DFT results

PBEsol on r2SCAN+rVV10 geometries run on 180° wall between polar domains on the (11-20) plane of wurtzite Al0.750Sc0.125B0.125N, (11-20) armchair IDB, one 240-site random-alloy cell (remark: not checked against measurements) finished: domain wall formation energy per unit area = 199 mJ/m², mean areal energy barrier for flat-wall motion over one step = 159 mJ/m²
r2SCAN+rVV10 run on 180° ferroelectric domain wall parallel to (100) in the polar orthorhombic (Pca2_1) phase of ZrO2, tetragonal arrangement kept, polar layers translated by half a lattice period, biaxial strain -2% across the polar direction (remark: not checked against measurements; the cell's two walls may interact) finished: domain wall formation energy per unit area = 407.6 mJ/m², coherent domain-wall motion barrier per step, with O kept in its cation tetrahedron = 5.3 mJ/m², critical field for rigid domain-wall motion at 0 K with oxygen remaining in its cation tetrahedron = 0.59 MV/cm
LDA on r2SCAN+rVV10 geometries run on the 180° domain wall on (010) in polar orthorhombic (Pca21) HfO2, with the tetragonal pattern kept and the polar layers shifted by half a cell, strained across the polar axis by 0% along a and -1.5% along b (remark: not checked against measurements) finished: domain wall formation energy per unit area = 447.9 mJ/m², coherent domain-wall motion barrier per step, with O kept in its cation tetrahedron = 139.0 mJ/m²
HSE06 on r2SCAN+rVV10 geometries run on 180° wall between polar domains on the (11-20) plane of wurtzite CuI, armchair inversion domain wall, biaxial strain of +3% normal to the polar axis (remark: not checked against measurements) finished: domain wall formation energy per unit area = 79 mJ/m², Peierls energy barrier for one-step translation of the whole domain wall = 25.3 mJ/m²
DFT (PBEsol) run on 180° wall between polar domains on the (21-30) plane of wurtzite GaN, IDB* structure, kink-kink separation 2.5 cells, kink-mediated wall motion using the existing kinks, ε_biax = +4% (⊥ polar axis) (remark: not checked against measurements) finished: domain wall formation energy per unit area = 281 mJ/m², Peierls energy barrier for one-step translation of the whole domain wall = 150.4 mJ/m², polarization change across the domain wall = 240.2 μC/cm²
DFT (PBEsol) run on 180° ferroelectric domain wall parallel to (010) in the polar orthorhombic (Pca2_1) phase of Hf0.5Zr0.5O2, with the tetragonal pattern reversed and the polar layers in register, which is locally Pbca, cations ordered in planes that alternate along c (remark: not checked against measurements) finished: domain wall formation energy per unit area = -24.1 mJ/m², coherent domain-wall motion barrier per step, with O kept in its cation tetrahedron = 514.7 mJ/m², ΔP across the wall (O staying in its cation tetrahedron) = 108.8 μC/cm²
r2SCAN+rVV10 run on 180° ferroelectric domain wall parallel to (110) in the polar orthorhombic (Pca2_1) phase of Zr0.75Hf0.25O2, with the tetragonal pattern reversed and the polar layers in register, cations ordered with one Hf in each 12-atom cell (remark: not checked against measurements) finished: domain wall formation energy per unit area = 151.6 mJ/m², barrier per unit wall area for the whole wall to advance one step, oxygen through the cation plane = 57.1 mJ/m², field that removes the barrier for the whole wall to move at 0 K (with oxygen crossing the cation plane) = 3.8 MV/cm, ΔP across the wall, with O crossing the cation plane = 133.5 μC/cm², domain-wall expansion (wall-normal) = -7 pm
HSE06 on r2SCAN+rVV10 geometries run on the 180° domain wall on (31-40) in wurtzite AlN, an IDB* with a kink every 3½ cells, whose step moves those kinks, at -2% biaxial strain across the polar axis (remark: not checked against measurements) finished: domain wall formation energy per unit area = 303.2 mJ/m², Peierls energy barrier for one-step translation of the whole domain wall = 179.3 mJ/m²
PBEsol on r2SCAN+rVV10 geometries run on 180° ferroelectric domain wall parallel to (010) in the polar orthorhombic (Pca2_1) phase of Hf0.929La0.036Ta0.036O2, wall type with switched tetragonal distortion and zero relative shift of the polar layers, equivalent locally to Pbca, one random distribution of the cations, 168 sites in the model (remark: not checked against measurements) finished: domain wall formation energy per unit area = -48 mJ/m²
r2SCAN+rVV10 run on 180° wall between polar domains on the (11-20) plane of wurtzite ZnO, armchair inversion domain wall, biaxial strain of +4% normal to the polar axis (remark: not checked against measurements) finished: domain wall formation energy per unit area = 148.6 mJ/m², Peierls energy barrier for one-step translation of the whole domain wall = 64.7 mJ/m², activationless field for motion of the whole domain wall at 0 K = 8.9 MV/cm, polarization change across the domain wall = 133.6 μC/cm²
LDA on r2SCAN+rVV10 geometries run on 180° wall between polar domains on the (10-10) plane of wurtzite Al0.954La0.046N, zigzag inversion domain boundary (IDB*), single random configuration of 216 sites (remark: not checked against measurements) finished: domain wall formation energy per unit area = 227 mJ/m², mean areal energy barrier for flat-wall motion over one step = 507 mJ/m²
r2SCAN+rVV10 run on 180° wall between polar domains on the (11-20) plane of wurtzite Al0.500Sc0.250Ga0.250N, (11-20) armchair IDB, one 240-site random-alloy cell (remark: not checked against measurements) finished: domain wall formation energy per unit area = 234 mJ/m², mean areal energy barrier for flat-wall motion over one step = 212 mJ/m²
r2SCAN+rVV10 run on 180° wall between polar domains on the (11-20) plane of wurtzite Zn0.917Ca0.083O, (11-20) armchair IDB, one 240-site random-alloy cell (remark: not checked against measurements) finished: domain wall formation energy per unit area = 188 mJ/m², mean areal energy barrier for flat-wall motion over one step = 114 mJ/m²
r2SCAN on r2SCAN+rVV10 geometries run on 180° wall between polar domains on the (11-20) plane of wurtzite Ga0.817Sc0.183N, (11-20) armchair IDB, one 240-site random-alloy cell (remark: not checked against measurements) finished: domain wall formation energy per unit area = 300 mJ/m², mean areal energy barrier for flat-wall motion over one step = 252 mJ/m²
LDA on r2SCAN+rVV10 geometries run on 180° ferroelectric domain wall parallel to (010) in the polar orthorhombic (Pca2_1) phase of Hf0.875Zr0.125O2, wall type with switched tetragonal distortion and zero relative shift of the polar layers, equivalent locally to Pbca, one random distribution of the cations, 168 sites in the model (remark: not checked against measurements) finished: domain wall formation energy per unit area = -40 mJ/m², mean barrier for the wall to move one step, held flat (with oxygen crossing the cation plane) = 262 mJ/m²
PBEsol on r2SCAN+rVV10 geometries run on 180° wall between polar domains on the (10-10) plane of wurtzite Al0.833Sc0.083Y0.083N, zigzag inversion domain boundary (IDB*), single random configuration of 216 sites (remark: not checked against measurements) finished: domain wall formation energy per unit area = 186 mJ/m², mean areal energy barrier for flat-wall motion over one step = 445 mJ/m²
HSE06 on r2SCAN+rVV10 geometries run on the 180° domain wall on (010) in polar orthorhombic (Pca21) Hf0.929Si0.071O2, with the tetragonal pattern reversed and the polar layers in register, which is locally Pbca, one random arrangement of 168 sites (remark: not checked against measurements) finished: domain wall formation energy per unit area = 39 mJ/m²